Simulation summary

At the DFT-r2SCAN level, a Ga atom (bonded to 4 O; 3.55 Å from the defect) at an O vacancy holding one H (charge -1; as H on metal; the missing O was bonded to 2 In and 1 Ga; nearest metals Ga at 2.0 Å, In at 2.6 Å, In at 2.9 Å, Ga at 2.9 Å and Zn at 3.3 Å) in low-density a-InGaZnO$_{4}$ (ρ = 5.53 g/cm³) (remark: not checked against measurements; a learned potential made the glass; metals trap two of the electrons, and in HSE06 such forms are almost never as stable as charge +1; without the cell's charged background, about 0.2 eV higher per unit of positive charge; with the core hole its sign may differ) shows an initial-state Ga 1s binding-energy shift (relative to its element's mean in the defect-free film) of -0.13 eV and an initial-state Ga 1s binding-energy shift (relative to the same atom without the defect) of 0.06 eV.